Calculated properties

With transition-state theory on r2SCAN+rVV10, we obtain for the reaction HfCp(OMe)3 → C8H13HfO3* + H* (by C-H scission; HfCp(OMe)3 = (cyclopentadienyl)trimethoxohafnium) at a full inhibitor layer of bis(dimethylamino)dimethylsilane (bound by SiMe2(NMe2)2 → SiC6H17N2* + ½ H2; 1.9 per nm²) on bare (0001) face of ruthenium (1.57 nm² slab cell, gas phase at 10 Pa) (remark: not checked against measurements; an unconfirmed saddle; with estimated vibrations) a Arrhenius activation energy of the reaction from the adsorbed state (250 °C) of 0.84 eV, a log10 of the prefactor of the reaction from the adsorbed state in s⁻¹ (250 °C) of 8.4, a log10 of the rate constant of the reaction from the adsorbed state in s⁻¹ (250 °C) of 0.3, a log10 of the reverse rate constant in s⁻¹ (250 °C) of 7.9 and a log10 of the reaction probability per collision (250 °C) of -11.6. Calculations on the reaction [C6H6N]* + HfCl4 → Cl* + [C6H6N]HfCl3 at a full inhibitor layer of aniline (bound by aniline + OH* → C6H6N* + H2O; 4.3 per nm²), less one molecule per cell, on amorphous InGaZnO4 with 6.9 OH per nm² (1.16 nm² cell, gas at 10 Pa) with transition-state theory on r2SCAN+rVV10 (remark: not checked against measurements; from a constrained structure, not a true saddle; one patch of a glass that a learned potential made; the separated products may be too high; the slab has a lower form; with estimated vibrations) yield a log10 of the net rate per site in s⁻¹, ignoring competing reactions (150 °C) of -0.9, a log10 of the net rate per site in s⁻¹, ignoring competing reactions (250 °C) of 0.7 and a log10 of the net rate per site in s⁻¹, ignoring competing reactions (350 °C) of 1.2. Calculations on the gas-phase conversion of the N,N'-dimethylacetamidinate complex Ir(Me-amd)(CO) to IrH(Me-amd)(NH2)(CO) by oxidative addition of NH3 (Me-amd: N,N'-dimethylacetamidinate) with PBE0-D3(BJ)//ωB97X-D3(BJ) (remark: the same calculation in ωB97M-V missed its lab check on activation energies) yield an activation enthalpy at 298 K (from separated reactants, singlet path) of -59.1 kJ/mol. Calculations on gaseous Ni(tfac)2 (tfac: trifluoroacetylacetonato) with ωB97M-V//PBE0-D3(BJ) (remark: spin-contaminated; a ground state's spin is unsure) yield an energy of the triplet relative to the singlet of 1.7 kJ/mol. With PBEsol on rescaled r2SCAN geometries, we obtain for Mo (Im-3m, No. 229) (remark: not checked against measurements) a bulk ballistic conductance per area at 300 K (along [100]) of 1.31 ×10¹⁵ S/m². With r2SCAN+rVV10, we obtain for hydroxylated α-Al2O3(0001) at 15.3 bridging OH per 100 Å², after replacing 0.7 OH per 100 Å² by F (periodic surface cell, 1.37 nm² in area) (remark: from a provisional projection) a mean F-Al ICOHP (added F bonded to 2 Al) of -4.87 eV and a mean F-Al bond order ICOBI (added F bonded to 2 Al) of 0.34. Calculations on a C atom (bonded to 3 H and Al; one of 2 alike) of gaseous hydridodimethylaluminium (AlHMe2) (free molecule) with r2SCAN+rVV10 yield a shortest bond length C-H of 1.09 Å, a longest bond length C-H of 1.10 Å and a bond length C-Al of 1.95 Å. Calculations on one HCl molecule in Si28B6P4O75 model of BPSG with three B and two P for every 14 Si with transition-state theory on r2SCAN+rVV10 (remark: not checked against measurements; the glass is a bond-switching model; may hold only below about 10^4 Pa; for the intact gas, which may also react with the glass; uncertain by an order of magnitude or more; a real film may be far more permeable; in some cells the gas reacts beyond the saddle, or the top is approximate, as no saddle converged) yield a log10 of the permeability in mol/(m s Pa) (dilute gas, 25 °C, median over 5 cells) of -32.2. With r2SCAN+rVV10, we obtain for an α-In2Se3-type monolayer of In2S3 (at -2% biaxial strain, uniform polarization reversal at fixed lattice) (remark: not checked against measurements; rough) a barrier out of a deeper well on the path of 97 meV per 5-atom cell. Calculations on the gas-phase ion-pair formation e⁻ + SnMeI → SnI⁺ + CH3⁻ + e⁻ with r2SCAN-D4//ωB97X-D3(BJ) (remark: not checked against measurements) yield a thermochemical threshold energy at 0 K of 9.28 eV. Calculations on one N2 molecule in HfSiO4 (amorphous) (energetically preferred site in one glass model, centered 3.1 Å from the nearest atom of the unperturbed network, closest approach N–Hf at 2.71 Å) with r2SCAN+rVV10 (remark: not checked against measurements; a learned potential made the glass; bonds of the glass change) yield a solution energy (from the free gas, negative if bound) of -0.48 eV and a zero-point correction to the solution energy of 0.04 eV. Calculations on a free-standing (101)-oriented anatase TiO2 film (I41/amd, 4 cation layers thick) (biaxially strained by -2%, no adsorbates) with r2SCAN+rVV10 (remark: not checked against measurements) yield a spacing between cation layers 1 and 2 (counted from the surface, mean of both faces) of 3.576 Å and a spacing between cation layers 2 and 3 (counted from the surface, mean of both faces) of 3.554 Å.